Cu3Bi (P-3m1) by r2SCAN+rVV10 → electrons per atom (filled shells, Cu 3d) 9.8, band centre from the Fermi level (filled shells, Cu 3d) -3.11 eV, electrons per atom (filled shells, Bi 6s) 1.9, band centre from the Fermi level (filled shells, Bi 6s) -10.90 eV, electrons per atom (filled shells, Bi 6p) 3.4, band centre from the Fermi level (filled shells, Bi 6p) -2.95 eV
Cs3USe4 (P2/c) by r2SCAN+rVV10 → distance to the next valence band of its spin 0.00 eV
KLi2LaBr6 (R3) by r2SCAN+rVV10 → calculated least direct gap 4.17 eV
BaCaMnSe3 (Cmcm) by r2SCAN+rVV10 → largest spin moment within a sphere 4.14 μB
CaZr2Ir3 (P4/mmm) by DFT (r2SCAN) → resistivity times mean free path along worst axis 20.3 ×10⁻¹⁶ Ω m²
BaNiIrSi2 (I-4m2) by DFT (r2SCAN) → mean Bader charge (Ba) 1.27 e, mean Bader charge (Ni) -0.23 e, mean Bader charge (Ir) -1.98 e, mean Bader charge (Si) 0.47 e
Ta4W3Ru (Pmmm) by DFT (r2SCAN) → interband ε2 (0.5 eV) 67, interband ε2 (0.75 eV) 39, interband ε2 (1 eV) 34, interband ε2 (1.25 eV) 38, interband ε2 (1.5 eV) 32, interband ε2 (2 eV) 24
YMnSe3 (Pnma) by DFT (r2SCAN) → magnetisation 0.43 T, spin polarisation at Fermi level 100 %
Y6C2PS3 (C2/m) by DFT (r2SCAN) → mean Bader charge (Y) 1.85 e, mean Bader charge (C) -2.31 e, mean Bader charge (P) -1.95 e, mean Bader charge (S) -1.51 e
NbPd5As (P4/mmm) by DFT (r2SCAN) → quadrupole coupling size (As) 48.5 MHz, highest NQR line (As) 24.2 MHz
SrCuF4 (I4_1/a) by DFT (r2SCAN) → nearest neighbours (Cu–F) 1.89 Å, nearest neighbours (Sr–F) 2.46 Å
CaLaY2 (R-3m) by DFT (r2SCAN) → mean Bader basin volume (Ca) 21.6 Å³, mean Bader basin volume (La) 38.6 Å³, mean Bader basin volume (Y) 42.3 Å³